Calculated properties

| Compound | Case | Theory | Phosphorus–nitrogen separation (2 closest N atoms neighbouring P or its initial position) [Å] | Spring constant for stretching between phosphorus and each of the 2 closest nitrogen atoms adjacent to it or to its initial position [eV/Å²] | P–N distance for the 3rd nearest N atom among the neighbors of P and of its initial site [Å] | Stretching constant k(P–N) for the 3rd nearest N among atoms neighboring P or its starting site [eV/Å²] | Distance r(P–N) to the 4th nearest N (counting atoms neighbouring P or its site before relaxation) [Å] | Longitudinal spring constant between phosphorus and its 4th nearest nitrogen atom among the neighbors of its relaxed and initial positions [eV/Å²] |
|---|---|---|---|---|---|---|---|---|
| w-AlN | phosphorus at the aluminum position (P$_{Al}$), q = -2, P displaced from the lattice site after relaxation | PBEsol | 1.84 | 9.0 | 2.62 | 1.3 | 2.84 | 2.0 |